Simulation summary

* IrNbW₂ in No. 40: GAM density of states within about 0.2 eV of the Fermi energy 1.071 states/eV per atom
* Au₄CdSc in No. 216: HSE06 hybrid DFT density of states within about 0.2 eV of the Fermi energy 0.541 states/eV per atom
* Al₃Ga₃Y₂ in No. 47: HSE12s (remark: doubtful: the k-mesh, or the interpolation on it, may be too coarse) density of states within about 0.2 eV of the Fermi energy 0.390 states/eV per atom
* GaRe₅ in No. 65: HSE06 hybrid DFT density of states within about 0.2 eV of the Fermi energy 0.655 states/eV per atom
* Nb₄B₂SnO in No. 187: HSE06 hybrid DFT density of states within about 0.2 eV of the Fermi energy 0.360 states/eV per atom
* HfNbSi2C4 in P3m1, -2.25% biaxial strain in the (0001) plane: PBEsol+SOC density of states within about 0.2 eV of the Fermi energy 0.384 states/eV per atom
* IrNb₇ in No. 139: HSE06 hybrid DFT density of states within about 0.2 eV of the Fermi energy 0.542 states/eV per atom
* AgPt₂Pd₂Eu in No. 44: WC density of states within about 0.2 eV of the Fermi energy 2.147 states/eV per atom, spin polarisation of the electronic states near the Fermi level 65.90 %, maximum spin magnetic moment on a single atom 6.517 μ_B